Calculated properties

formula  space group  method  B0 [GPa]
TaVW6  P4/mmm, tetragonal  r2SCAN meta-GGA  291
Zr3BBi  Cmcm, orthorhombic  r2SCAN meta-GGA  118
PdS2O7  P21/c  r2SCAN meta-GGA  30
Y2CrPt4Ge3  P-4m2, tetragonal  r2SCAN meta-GGA  141